Computed values

Task: estimate the PBEsol on HSE06 geometries result for a pair made of selenium at a substitutional site and selenium at a substitutional site in diamond cubic Si (charge +1, spin 1/2, about D3d symmetry, nucleus: Se with 3 Si at 2.40 Å, part of the defect, 2.4 Å from the atom with the most spin, mean of 2 alike) (remark: probably depends on the cell's size; sensitive to the k-mesh).
Answer: N↑ − N↓ in the atom's Voronoi cell 0.019 electrons

Q: What does hybrid DFT (HSE06) give for C on O's site next to a vacancy of O in HfO2 (Pca21) (charge +3, spin 1/2, on the O site with 3 Hf at a mean 2.10 Å and the O site with 4 Hf at a mean 2.18 Å, about C1 symmetry, nucleus: Hf with 5 O at 2.05 to 2.13 Å and 1 C at 2.20 Å, 2.2 Å from the atom with the most spin) (remark: the electron may be partly the host's own)?
A: The N↑ − N↓ in the atom's Voronoi cell is 0.058 electrons, the integrated s spin density inside the atomic PAW sphere is 0.002 electrons, the local p-channel spin population (PAW-sphere projection) is 0.003 electrons and the d-orbital spin population in the atom's PAW sphere is 0.052 electrons.

Task: estimate the PBEsol on HSE06 geometries result for Ta on Si's site in 4H-SiC (P63mc) (4H polytype, charge -1, spin 1, on the quasi-cubic site of Si, about C3v symmetry, nucleus: Si with 4 C at 1.88 to 1.90 Å, 4.54 Å from the atom with the most spin, mean of 3 alike).
Answer: N↑ − N↓ in the atom's Voronoi cell 0.003 electrons

Task: estimate the DD-PBE0 on HSE06 geometries result for Mg on Si's site next to interstitial Cu in α-quartz SiO2 (P3221) (charge +2, spin 3/2, about C1 symmetry, nucleus: Si with 4 O at 1.59 to 1.68 Å, 1.68 Å from the atom with the most spin).
Answer: N↑ − N↓ in the atom's Voronoi cell -0.011 electrons

Q: What does DD-PBE0 on HSE06 geometries give for a sulfur atom occupying an oxygen lattice site in β-Ga2O3 (C2/m, monoclinic) (charge +1, spin 1/2, on the O site with 3 Ga at a mean 1.91 Å, about C1 symmetry, nucleus: Ga with 5 O at 1.92 to 2.12 Å and 1 S at 2.32 Å, 2.32 Å from the atom with the most spin) (remark: this charge is never the stable one)?
A: The N↑ − N↓ in the atom's Voronoi cell is -0.001 electrons.

Task: estimate the DD-PBE0 on HSE06 geometries result for Al on La's site next to Y on La's site in hexagonal La2O3 (P-3m1) (charge -1, spin 1/2, about Cs symmetry, nucleus: La with 7 O at 2.37 to 2.82 Å, 5.21 Å from the atom with the most spin).
Answer: N↑ − N↓ in the atom's Voronoi cell 0.061 electrons

Task: estimate the PBEsol on HSE06 geometries result for Au on Si's site in zinc-blende SiGe (F-43m) (an ordered alloy, charge +1, spin 1, about C1 symmetry, nucleus: Si with 4 Ge at 2.38 to 2.40 Å, 3.99 Å from the atom with the most spin) (remark: the ground state is unsure).
Answer: N↑ − N↓ in the atom's Voronoi cell 0.037 electrons

Task: estimate the DD-PBE0 on HSE06 geometries result for a pair made of a selenium atom occupying a phosphorus lattice site and the phosphorus vacancy in zinc-blende InP (charge +1, spin 1/2, about C1 symmetry, nucleus: P with 4 In at 2.55 to 2.56 Å, 2.55 Å from the atom with the most spin) (remark: this charge is never the stable one).
Answer: N↑ − N↓ in the atom's Voronoi cell 0.071 electrons

Q: What does PBEsol on HSE06 geometries give for Os on Ga's site in wurtzite GaN (P63mc) (charge 0, spin 1/2, about Cs symmetry, nucleus: Ga with 4 N at 1.93 to 1.95 Å, 3.13 Å from the atom with the most spin, mean of 2 alike)?
A: The N↑ − N↓ in the atom's Voronoi cell is 0.014 electrons.

Q: What does DD-PBE0 on HSE06 geometries give for Ag on Hf's site in HfZrO4 (Pc) (polar orthorhombic phase, Hf and Zr in alternate (001) planes, charge +1, spin 1, about C1 symmetry, nucleus: Ag with 5 O at 1.98 to 2.52 Å, part of the defect, 2.52 Å from the atom with the most spin) (remark: a lower, rearranged state exists)?
A: The N↑ − N↓ in the atom's Voronoi cell is 0.072 electrons.

Task: estimate the DD-PBE0 on HSE06 geometries result for a pair made of a gallium-on-arsenic antisite defect and a gallium-on-arsenic antisite defect in zinc-blende GaAs (F-43m, cubic) (charge -1, spin 1/2, about C1 symmetry, nucleus: Ga with 3 As at 2.45 Å and 1 Ga at 2.55 Å, 2.55 Å from the atom with the most spin) (remark: sensitive to the k-mesh).
Answer: N↑ − N↓ in the atom's Voronoi cell 0.152 electrons

Task: estimate the r²SCAN on HSE06 geometries result for Ti on Zr's site next to a vacancy of O in monoclinic ZrO2 (P21/c) (charge -1, spin 1/2, on the O site with 3 Zr at a mean 2.09 Å, about C1 symmetry, nucleus: Ti with 6 O at 2.04 to 2.40 Å, part of the defect and with the most spin).
Answer: N↑ − N↓ in the atom's Voronoi cell 1.057 electrons

Task: estimate the DD-PBE0 on HSE06 geometries result for a vanadium atom occupying a silicon lattice site in sinoite (Si2N2O) (charge 0, spin 1/2, about C1 symmetry, nucleus: Si with 1 O at 1.62 Å and 3 N at 1.71 to 1.73 Å, 3.07 Å from the atom with the most spin).
Answer: N↑ − N↓ in the atom's Voronoi cell 0.003 electrons

Q: What does hybrid DFT (HSE06) give for N on O's site next to Zn on Sn's site in rutile SnO2 (P42/mnm) (charge +2, spin 1/2, about C1 symmetry, nucleus: Sn with 6 O at 1.99 to 2.26 Å, 3.17 Å from the atom with the most spin)?
A: The N↑ − N↓ in the atom's Voronoi cell is 0.011 electrons, the integrated s spin density inside the atomic PAW sphere is 0.004 electrons, the local p-channel spin population (PAW-sphere projection) is 0.007 electrons and the d-orbital spin population in the atom's PAW sphere is 0.004 electrons.

Q: What does r²SCAN on HSE06 geometries give for C on N's site next to Mg on Al's site in wurtzite AlN (P63mc) (charge 0, spin 1, about Cs symmetry, nucleus: N with 4 Al at 1.88 to 1.90 Å, 2.97 Å from the atom with the most spin, mean of 2 alike) (remark: the ground state is unsure)?
A: The N↑ − N↓ in the atom's Voronoi cell is 0.067 electrons.